Computed values

At the HSE06 ΔSCF level, an O atom (bonded to 2 Ga at 1.82 to 2.10 Å, 1 Zn at 2.01 Å and 1 In at 2.24 Å; 4.6 Å from the defect's centre; 4.6 Å into the amorphous InGa3Zn2O8 from the interface) at an O vacancy (charge +2; 6.5 Å into the amorphous InGa3Zn2O8 from the interface) in a stack of amorphous Al2O3 on amorphous InGa3Zn2O8 (remark: atoms' shifts narrowly missed their lab check; one small model of the interface; includes a wider rearrangement of the stack; atoms move off their sites) shows a core-level O 1s binding-energy shift (relative to the mean line inside the amorphous InGa3Zn2O8 without the defect) of 0.44 eV.